Simulation summary

Crystal; Space group; Case; Method; Remark; Result
TaW7; P4/mmm, No. 123; -; r²SCAN; -; magnetic moment 0.00 μB/atom
ZrGeSi; Cmcm, No. 63; -; r²SCAN; -; "shear modulus μ 89 GPa; Young's modulus 214 GPa"
Ge3O5(OH)2; C2, No. 5; -; HSE06; -; calculated smallest direct gap 4.35 eV
Na2ZnSiSe4; P4/nbm, No. 125; -; HSE06; -; calculated smallest direct gap 2.73 eV
NiCo3Sn6Te6; R-3, No. 148; (21-31)-oriented surface; r²SCAN; -; E_surf 0.67 J/m²
CaBe2As2; Pnma, No. 62; -; r2SCAN+rVV10; another defect is cheaper; E_form of the lowest-energy stoichiometric antisite pair 4.02 eV
Re3TcGa2Al2Si4; P4mm; -; DD-r2SCANH with spin-orbit coupling; -; calculated bandgap energy 0.69 eV
Y5Ge4Se14; P1, No. 1; (10-1)-oriented surface; r2SCAN+rVV10; perhaps lowered by a distortion; E_surf 0.59 J/m²